With PBE+D3, we obtain for LiCuO₂ (P3m1) a density of states within about 0.2 eV of the Fermi energy of 1.055 states/eV per atom and a Fermi velocity averaged over the Fermi surface of 1.280 10⁵ m/s.
Calculations on HfNbCN (P4/mmm) with rev-vdW-DF2 yield a density of states within about 0.2 eV of the Fermi energy of 0.359 states/eV per atom, a Fermi velocity averaged over the Fermi surface of 7.803 10⁵ m/s, a modulus of rigidity (Hill average) of 185.4 GPa, an aggregate Young's modulus Y (VRH) of 459.0 GPa, an elastic constant C11 of 551.3 GPa and an elastic constant C12 of 233.9 GPa.
With DFT (PBE), we obtain for Fe₃Ir₂Co₃Ga₂ (P4mm) a density of states within about 0.2 eV of the Fermi energy of 0.495 states/eV per atom, a spin polarization ratio near the Fermi energy of -33.51 % and a largest on-site spin moment of 2.945 Bohr magnetons.
With DFT (PBEsol), we obtain for NiSi (P4/mmm) a density of states within about 0.2 eV of the Fermi energy of 0.413 states/eV per atom.
Calculations on AgAlTe₂ (Amm2) (P = 2 GPa) with r2SCAN+D3(BJ)-ATM yield a density of states within about 0.2 eV of the Fermi energy of 0.210 states/eV per atom and a Fermi velocity averaged over the Fermi surface of 9.802 10⁵ m/s.
With SCAN, we obtain for CoCu (P4/nmm) a density of states within about 0.2 eV of the Fermi energy of 0.512 states/eV per atom, a Fermi velocity averaged over the Fermi surface of 4.884 10⁵ m/s, a spin polarization ratio near the Fermi energy of -48.13 % and a largest on-site spin moment of 1.812 Bohr magnetons.
Calculations on Si2Sb2O (I4/mmm) with DFT (r2SCAN) yield a density of states within about 0.2 eV of the Fermi energy of 0.330 states/eV per atom.
Calculations on ordered AuIn₀.₅Ga₀.₅O₂ (C2/m) (under uniaxial strain of -1% in the [001] direction) with rVV10+SOC yield a density of states within about 0.2 eV of the Fermi energy of 0.151 states/eV per atom.
Calculations on NbTi₃Si₂Ge₂ (Pmmm) (under uniaxial strain of +1.5% in the [010] direction) with DFT (PBEsol) (remark: doubtful: the k-mesh, or the interpolation on it, may be too coarse) yield a density of states within about 0.2 eV of the Fermi energy of 0.617 states/eV per atom.
With r2SCAN+rVV10, we obtain for CrTi3ZrN5 (I4mm) (-2.4% biaxial strain in the (001) plane, other dimensions held) a density of states within about 0.2 eV of the Fermi energy of 0.327 states/eV per atom, a spin polarization ratio near the Fermi energy of -12.58 % and a largest on-site spin moment of 2.131 Bohr magnetons.
With DFT (PBE), we obtain for CuTe (F-43m) a density of states within about 0.2 eV of the Fermi energy of 0.798 states/eV per atom and a Fermi velocity averaged over the Fermi surface of 5.853 10⁵ m/s.
With DFT (r2SCAN), we obtain for RuB2 (Pmmn) (+2% uniaxial strain along [001]) a density of states within about 0.2 eV of the Fermi energy of 0.197 states/eV per atom, an E(ε) − E(0) of 7.186 meV per atom and a uniaxial stress σ (positive in tension) of 12.50 GPa.